Computed values

formula  symmetry  system  theory  remark  result
MnHf2MoN2  Pmma  -  r²SCAN  -  rigidity modulus 146 GPa; modulus of elasticity in tension 358 GPa
Sn₂Sb₂O₁₀C₂  #12  -  r2SCAN+U+rVV10  -  crystal density 4.91 g/cm3
SnMgSe  #156  -  r2SCAN+rVV10  -  crystal density 4.15 g/cm3; formation energy with respect to competing phases 185 meV per atom; E_coh per atom 3.46 eV per atom
MgFeVO4  Imma  -  HSE  -  enthalpy of formation -2.4 eV per atom
ScB  R-3m  -  r²SCAN  -  crystal density 3.38 g/cm3; formation energy with respect to competing phases 24 meV per atom; E_coh per atom 5.76 eV per atom; N(E_F) 0.44 per eV per atom
InSn3Sb  C2/m  (110) surface  r2SCAN+rVV10  -  surface energy 0.7 J/m^2
MoLuO₃  #182  -  r²SCAN  -  maximum magnetic moment on an individual atom 1.36 μB; magnetization 0.00 T; energy by which FM order is favored over the best competing order -73 meV per magnetic atom
GeV3OS4  Pm  -  r2SCAN+rVV10  -  maximum magnetic moment on an individual atom 1.90 μB; magnetization 0.00 T; magnitude of the spin polarization at the Fermi level 4 %; energy by which FM order is favored over the best competing order -37 meV per magnetic atom
Al₄Ga₇As₁₁  #160  -  r²SCAN  -  atomic volume 23 Å3/atom
HfPd₂O₆  #7  -  r²SCAN  -  atomic volume 11 Å3/atom
half-Heusler CuMgSb  -  -  r²SCAN  -  crystal density 5.88 g/cm3; formation energy with respect to competing phases -50 meV per atom; E_coh per atom 3.05 eV per atom; N(E_F) 0.11 per eV per atom
ordered LaMn₂Ge₀.₅Si₀.₅C  #38  -  r²SCAN  -  maximum magnetic moment on an individual atom 2.84 μB; magnetization 0.01 T; magnitude of the spin polarization at the Fermi level 4 %; energy by which FM order is favored over the best competing order -131 meV per magnetic atom
SnIn₂Te  #160  start: HSE06  G0W0@HSE06 with spin-orbit coupling  -  energy margin of the topological classification (G0W0) 0.29 eV
MnBaO₂  #74  -  HSE  -  theoretical E_g 1.6 eV
ZrSrBaO₄  #162  -  r²SCAN  -  atomic volume 17 Å3/atom
CuFeO₅As  #62  -  r²SCAN  not an altermagnet  spin polarisation of the current along its most favourable direction 0.00 %; largest altermagnetic band splitting 0.00 eV; average altermagnetic spin splitting 0.000 eV
NaFe4In2SbO12  R3  -  r2SCAN+U  -  energy lowering from the most stable collinear to a spiral spin structure 0.0 meV per magnetic atom; spin-spiral turn angle between the closest neighbors that turn, measured from collinear alignment 0.00 deg; spin-spiral rotation angle per unit length 0 ° per nm
Mg4CoFe10O20  I41/a  -  r2SCAN+U  -  crystal density 4.53 g/cm3; formation energy with respect to competing phases 37 meV per atom
(202̄1) IrCo surface  #194  -  r²SCAN  -  WF 5.0 eV
PdSnGe  P3m1  -  r²SCAN  -  enthalpy of formation -0.3 eV per atom
(114) Al₃FeZnCu₂Te₈ surface  #35  -  r2SCAN+rVV10  -  surface energy 0.5 J/m^2
Cu6In  P63/m  -  r²SCAN  -  enthalpy of formation 0.0 eV per atom
VTaGe₂  #11  -  r²SCAN  -  maximum magnetic moment on an individual atom 1.44 μB; magnetization 0.00 T; magnitude of the spin polarization at the Fermi level 0.00 %; energy by which FM order is favored over the best competing order -5 meV per magnetic atom
RuFeGe  #62  -  r²SCAN  -  enthalpy of formation -0.1 eV per atom